Calculated properties

- HfCrCSi (R3m, No. 160), at p = 6 GPa: DFT (LDA) DOS within ~0.2 eV of E_F 0.530 states/eV per atom, mean magnitude of the group velocity on the Fermi surface 2.351 10⁵ m/s
- CuSnO2, freestanding sheet, biaxial in-plane strain ε = +2.25%: DFT-r2SCAN (remark: doubtful: the average over energy may be far from the value at the Fermi level itself, and can even change the other way) DOS within ~0.2 eV of E_F 0.242 states/eV per atom
- dinickel boride (Ni2B) (I4/mcm, No. 140), (100) biaxial strain, ε = +2%: DFT (LDA) DOS within ~0.2 eV of E_F 0.631 states/eV per atom
- VNiSi (F-43m, No. 216): DFT-r2SCAN DOS within ~0.2 eV of E_F 1.108 states/eV per atom, mean magnitude of the group velocity on the Fermi surface 1.515 10⁵ m/s, spin polarisation near the Fermi level 95.80 %, G_Hill 64.07 GPa, Young's modulus (Voigt–Reuss–Hill average) 172.9 GPa, c11 261.9 GPa
- GaGe (P63/mmc): DFT-r2SCAN DOS within ~0.2 eV of E_F 0.409 states/eV per atom, mean magnitude of the group velocity on the Fermi surface 12.26 10⁵ m/s
- Ni3Al4 (C2/m, No. 12), +2% strain along [010], no Poisson relaxation: PBE+rVV10L DOS within ~0.2 eV of E_F 0.503 states/eV per atom
- cadmium oxide (CdO) (Fm-3m, No. 225), at p = 8 GPa: DFT-PBE DOS within ~0.2 eV of E_F 0.036 states/eV per atom
- Cu2ZnSnO4 (P4mm, No. 99): DFT (LDA) DOS within ~0.2 eV of E_F 0.313 states/eV per atom
- Ni2AgSn (Fm-3m, No. 225), +1.5% axial strain in the [111] direction: DFT (LDA) DOS within ~0.2 eV of E_F 0.543 states/eV per atom, mean magnitude of the group velocity on the Fermi surface 6.326 10⁵ m/s, ΔE vs. the undeformed cell 1.943 meV/atom, uniaxial stress (+ tensile, − compressive) 2.892 GPa
- ZrMoN2 (R-3m, No. 166), at p = 5 GPa: TPSS DOS within ~0.2 eV of E_F 0.510 states/eV per atom, mean magnitude of the group velocity on the Fermi surface 4.915 10⁵ m/s
- ordered Hf0.25Zr0.5Ti0.25Si (Pm, No. 6), (100)-plane biaxial strain: +2.4%, cell clamped out of plane: DFT-PBE DOS within ~0.2 eV of E_F 0.275 states/eV per atom
- Ti2CoAl3 (P4mm, No. 99), at p = 7.5 GPa: DFT-PBEsol DOS within ~0.2 eV of E_F 0.736 states/eV per atom
- ordered Hf0.75Zr0.25N (I4/mmm, No. 139), (110) biaxial strain, ε = -1.2%: DFT-PBE DOS within ~0.2 eV of E_F 0.302 states/eV per atom, ΔE vs. the undeformed cell 5.828 meV/atom, mean in-plane stress σ_∥ (positive = tensile) -6.443 GPa
- Co2PdFe (P2_1/m, No. 11): DFT-PBEsol DOS within ~0.2 eV of E_F 1.082 states/eV per atom, spin polarisation near the Fermi level -69.74 %, max. atomic spin moment m_s 2.600 Bohr magnetons
- Nb2Ru3 (R-3m, No. 166): RPBE DOS within ~0.2 eV of E_F 1.185 states/eV per atom
- TiNbMoSi6 (P2, No. 3): WC DOS within ~0.2 eV of E_F 0.339 states/eV per atom